DFT results

Within PBE0-D3(BJ) on r2SCAN+rVV10 geometries, the reaction Ge-Ge + H2O → Ge-OH + H-Ge of one molecule with one Ge-Ge bond in GeSe in non-crystalline form (at one 2.56 Å bond picked as typical, with the attacked Ge bonded to 1 Se and 2 Ge, and the leaving Ge to 1 Se and 3 Ge at angles of 98°, 128° and 132° to the bond) (remark: the same calculation in r2SCAN+rVV10 missed its lab check on reaction energies; a learned potential made the glass; the attacked bond doesn't fully break; includes a lasting rearrangement of the glass) is found to have a product-state energy with the free molecule plus empty glass as the zero of energy (negative = more stable) of 0.67 eV.